First-principles data

## Mo3 Ta5 (space group P4/mmm, no. 123), neutral molybdenum on the tantalum site (Mo_{Ta}) (site 3 of 3), Mo-rich limit, 32-atom supercell
DFT (LDA) results
remark: doubtful: it includes the strain energy of another functional's geometry
defect formation enthalpy ΔHf: -0.17 eV

## Al2 Pt5 Y1(100) slab (space group I4/mmm, no. 139), film thickness 10.2 Å
r2SCAN+SOC results
remark: doubtful: it includes the strain energy of another functional's geometry
γ_surf: 1.83 J/m²

## Ba1 Ga1(100) slab (space group I4/mmm, no. 139), film thickness 14.6 Å
DFT (r2SCAN) results
average nearest-neighbor distance: 2.995 Å
distance between the top and bottom atomic planes of the slab: 13.38 Å
shortest interatomic distance: 2.422 Å

## ordered In0.25Ga0.75Se0.75S0.25 (space group Pm, no. 6), freestanding sheet, 1 layer thick
r2SCAN+D4 results
remark: doubtful
electron affinity: 3.89 eV

## Sc12InAl3 (space group P4/mmm), Cd substituting for Al (site 2 of 2), 1 in 6
PET-OMat-S (machine-learned potential) results
substitution energy: 0.49 eV

## Au1 Cu1 Mg4 Rh2 (space group R-3m, no. 166), neutral rhodium on the copper site (Rh_{Cu}), 32-atom supercell
DFT (r2SCAN) results
average outward displacement of the defect's nearest neighbors: -0.029 Å
maximum host-atom displacement: 0.034 Å

## Al8 Ir2 W1(001) slab (space group Immm, no. 71), film thickness 11.0 Å
HSEsol+SOC results
remark: doubtful: it includes the strain energy of another functional's geometry
γ_surf: 2.16 J/m²

## InVO4, (001) film, about 7 Å thick
mTASK results
computed direct band gap: 2.482 eV

## Co7 Si1 (space group Fm-3m, no. 225), substitutional aluminum on the silicon site (Al_{Si}), site fraction 1/4
DFT (r2SCAN) results
substitution energy: -0.07 eV

## Fe1 Ir1 Si2 Y1(100) slab (space group I-4m2, no. 119), film thickness 6.0 Å
hybrid DFT (HSE06) results
E_vac − EF: 4.19 eV

## Al1 Cu1 Te2 (space group Pm, no. 6), freestanding sheet, 1 layer thick
HSE06+D3 results
remark: doubtful
valence band maximum below the vacuum level: 5.14 eV

## Bi1 Hg7 O8 (space group Cm, no. 8), short dopant–dopant distance
optB88-vdW results
computed HOMO-LUMO gap: 0.339 eV